Mg9InAl2 [P4/mmm]; DFT (r2SCAN); imaginary part of the interband dielectric function at 3 eV: 5.3; imaginary part of the interband dielectric function at 5 eV: 0.93
orthorhombic BaPd3Ge [#74]; DFT (r2SCAN); imaginary part of the interband dielectric function at 0.5 eV: 27; imaginary part of the interband dielectric function at 0.75 eV: 18; imaginary part of the interband dielectric function at 1 eV: 19; imaginary part of the interband dielectric function at 1.25 eV: 15; imaginary part of the interband dielectric function at 1.5 eV: 15; imaginary part of the interband dielectric function at 2 eV: 16
Mg5In5Sn2 [C2/m]; DFT (r2SCAN); imaginary part of the interband dielectric function at 0.5 eV: 150; imaginary part of the interband dielectric function at 0.75 eV: 86; imaginary part of the interband dielectric function at 1 eV: 57; imaginary part of the interband dielectric function at 1.25 eV: 44; imaginary part of the interband dielectric function at 1.5 eV: 39; imaginary part of the interband dielectric function at 2 eV: 27
Sr2NiPtZn6 [Fm-3m]; DFT (r2SCAN); imaginary part of the interband dielectric function at 0.5 eV: 15; imaginary part of the interband dielectric function at 0.75 eV: 5.5; imaginary part of the interband dielectric function at 1 eV: 7.2; imaginary part of the interband dielectric function at 1.25 eV: 14; imaginary part of the interband dielectric function at 1.5 eV: 12; imaginary part of the interband dielectric function at 2 eV: 13
tetragonal LaMg2SnGe [#107]; DFT (r2SCAN); imaginary part of the interband dielectric function at 0.5 eV: 32; imaginary part of the interband dielectric function at 0.75 eV: 28; imaginary part of the interband dielectric function at 1 eV: 23; imaginary part of the interband dielectric function at 1.25 eV: 14; imaginary part of the interband dielectric function at 1.5 eV: 15; imaginary part of the interband dielectric function at 2 eV: 19
monoclinic Hf2CoP [#11]; DFT (r2SCAN); imaginary part of the interband dielectric function at 0.5 eV: 52; imaginary part of the interband dielectric function at 0.75 eV: 39; imaginary part of the interband dielectric function at 1 eV: 33; imaginary part of the interband dielectric function at 1.25 eV: 26; imaginary part of the interband dielectric function at 1.5 eV: 20; imaginary part of the interband dielectric function at 2 eV: 15
tetragonal Ca3Ag4In [#123]; DFT (r2SCAN); imaginary part of the interband dielectric function at 3 eV: 3.5; imaginary part of the interband dielectric function at 5 eV: 3.8
tetragonal Mg2Ni2RhZn5 [#127]; DFT (r2SCAN); imaginary part of the interband dielectric function at 0.5 eV: 78; imaginary part of the interband dielectric function at 0.75 eV: 37; imaginary part of the interband dielectric function at 1 eV: 20; imaginary part of the interband dielectric function at 1.25 eV: 17; imaginary part of the interband dielectric function at 1.5 eV: 15; imaginary part of the interband dielectric function at 2 eV: 17
Zr2Ni9Sb [P4/mmm]; DFT (r2SCAN); imaginary part of the interband dielectric function at 0.5 eV: 17; imaginary part of the interband dielectric function at 0.75 eV: 48; imaginary part of the interband dielectric function at 1 eV: 42; imaginary part of the interband dielectric function at 1.25 eV: 39; imaginary part of the interband dielectric function at 1.5 eV: 54; imaginary part of the interband dielectric function at 2 eV: 31
cubic Sc2Rh6C [#225]; DFT (r2SCAN); imaginary part of the interband dielectric function at 3 eV: 16; imaginary part of the interband dielectric function at 5 eV: 8.3
Ba2Cu2Sn [C2/c]; DFT (r2SCAN); imaginary part of the interband dielectric function at 3 eV: 9.2; imaginary part of the interband dielectric function at 5 eV: 5.3
orthorhombic ScMo3B4 [#38]; DFT (r2SCAN); imaginary part of the interband dielectric function at 3 eV: 16; imaginary part of the interband dielectric function at 5 eV: 13
trigonal Y2Rh3In [#164]; DFT (r2SCAN); imaginary part of the interband dielectric function at 3 eV: 12; imaginary part of the interband dielectric function at 5 eV: 9.7
orthorhombic LaIrSn3 [#31]; DFT (r2SCAN); imaginary part of the interband dielectric function at 0.5 eV: 47; imaginary part of the interband dielectric function at 0.75 eV: 25; imaginary part of the interband dielectric function at 1 eV: 32; imaginary part of the interband dielectric function at 1.25 eV: 26; imaginary part of the interband dielectric function at 1.5 eV: 20; imaginary part of the interband dielectric function at 2 eV: 20
tetragonal Pd3Si [#82]; DFT (r2SCAN); imaginary part of the interband dielectric function at 3 eV: 11; imaginary part of the interband dielectric function at 5 eV: 6.2
LaZrRh2 [P4/mmm]; DFT (r2SCAN); imaginary part of the interband dielectric function at 0.5 eV: 55; imaginary part of the interband dielectric function at 0.75 eV: 39; imaginary part of the interband dielectric function at 1 eV: 35; imaginary part of the interband dielectric function at 1.25 eV: 31; imaginary part of the interband dielectric function at 1.5 eV: 28; imaginary part of the interband dielectric function at 2 eV: 18
orthorhombic Sc2ZrCo [#62]; DFT (r2SCAN); imaginary part of the interband dielectric function at 0.5 eV: 54; imaginary part of the interband dielectric function at 0.75 eV: 36; imaginary part of the interband dielectric function at 1 eV: 33; imaginary part of the interband dielectric function at 1.25 eV: 30; imaginary part of the interband dielectric function at 1.5 eV: 27; imaginary part of the interband dielectric function at 2 eV: 23
Zr2Ti2N3 [C2/m]; DFT (r2SCAN); imaginary part of the interband dielectric function at 3 eV: 12; imaginary part of the interband dielectric function at 5 eV: 5.8
orthorhombic Ti2BC [#63]; DFT (r2SCAN); imaginary part of the interband dielectric function at 0.5 eV: 25; imaginary part of the interband dielectric function at 0.75 eV: 17; imaginary part of the interband dielectric function at 1 eV: 16; imaginary part of the interband dielectric function at 1.25 eV: 17; imaginary part of the interband dielectric function at 1.5 eV: 18; imaginary part of the interband dielectric function at 2 eV: 20
tetragonal CrCuAu6 [#123]; DFT (r2SCAN); imaginary part of the interband dielectric function at 3 eV: 9.3; imaginary part of the interband dielectric function at 5 eV: 5.5
orthorhombic Ca3Pd2Bi3 [#63]; r²SCAN+rVV10; imaginary part of the interband dielectric function at 0.5 eV: 25; imaginary part of the interband dielectric function at 0.75 eV: 18; imaginary part of the interband dielectric function at 1 eV: 16; imaginary part of the interband dielectric function at 1.25 eV: 14; imaginary part of the interband dielectric function at 1.5 eV: 16; imaginary part of the interband dielectric function at 2 eV: 14
Y3IrPd2Sn3 [P-62m]; DFT (r2SCAN); imaginary part of the interband dielectric function at 0.5 eV: 14; imaginary part of the interband dielectric function at 0.75 eV: 8.5; imaginary part of the interband dielectric function at 1 eV: 10; imaginary part of the interband dielectric function at 1.25 eV: 17; imaginary part of the interband dielectric function at 1.5 eV: 25; imaginary part of the interband dielectric function at 2 eV: 17
monoclinic Pt2Cu5 [#12]; DFT (r2SCAN); imaginary part of the interband dielectric function at 0.5 eV: 78; imaginary part of the interband dielectric function at 0.75 eV: 39; imaginary part of the interband dielectric function at 1 eV: 32; imaginary part of the interband dielectric function at 1.25 eV: 31; imaginary part of the interband dielectric function at 1.5 eV: 26; imaginary part of the interband dielectric function at 2 eV: 18
hexagonal Nb2InB [#194]; DFT (r2SCAN); imaginary part of the interband dielectric function at 0.5 eV: 40; imaginary part of the interband dielectric function at 0.75 eV: 37; imaginary part of the interband dielectric function at 1 eV: 32; imaginary part of the interband dielectric function at 1.25 eV: 26; imaginary part of the interband dielectric function at 1.5 eV: 21; imaginary part of the interband dielectric function at 2 eV: 17